With HISS, we obtain for rhombohedral GaZr₂C (R3m, No. 160) a calculated band gap of 0.00 eV.
Calculations on orthorhombic AuCsSe (Cmcm, No. 63) with HSE06@PBE yield a calculated band gap of 2.55 eV.
Calculations on orthorhombic NiCu₂Y₆Mg₃ (Cmmm, No. 65) with vdW-DF3-opt1 yield a calculated band gap of 0.00 eV.
Calculations on monoclinic AuGeAs₂ (C2/m, No. 12) ((010) plane strained biaxially by +1.5%, remaining dimensions unchanged) with HSE06 hybrid DFT yield a calculated band gap of 0.00 eV.
With LAK, we obtain for tetragonal AlGaSc (P4/nmm, No. 129) a calculated band gap of 0.00 eV.
With HSE06 hybrid DFT, we obtain for Hg5SSeTe3 (R3m) (-1% uniaxial strain along [0001]) a calculated band gap of 0.00 eV.
With DFT (PBEsol), we obtain for tetragonal Ge₃Si (P4̄m2, No. 115) a calculated band gap of 0.22 eV.
With rVV10, we obtain for orthorhombic Zr₃Hf (Pmm2, No. 25) a calculated band gap of 0.00 eV.
With DFT (PBEsol), we obtain for cubic RuYK₂O₆ (Fm3̄m, No. 225) a calculated band gap of 0.00 eV.
With HSE06 hybrid DFT, we obtain for rhombohedral Pb₃HgSe₃Te (R3m, No. 160) a calculated band gap of 1.12 eV.
Calculations on monoclinic Ga₄SiO₈ (C2/m, No. 12) ((001) plane strained biaxially by +4.5%, remaining dimensions unchanged) with HISS yield a calculated band gap of 4.88 eV.
Calculations on half-Heusler IrHfAs with HSE12s yield a calculated band gap of 0.42 eV.